Simulation summary

Crystal, Space group, Method, Result
In4Sb3Se, I-42m, r²SCAN, average DOS within approximately ±0.4 eV of the Fermi level 0.288 states/eV per atom
Zn4TeSeCl4, C2/m, MVS, average DOS within approximately ±0.4 eV of the Fermi level 0.052 states/eV per atom
Pd2CuAgSn8, I4/mmm, OFR2, average DOS within approximately ±0.4 eV of the Fermi level 0.419 states/eV per atom
ordered Rh3As1.5P0.5, Fmm2, PBEsol, average DOS within approximately ±0.4 eV of the Fermi level 0.582 states/eV per atom; max. Γ phonon freq. (computed cell) 431.4 cm-1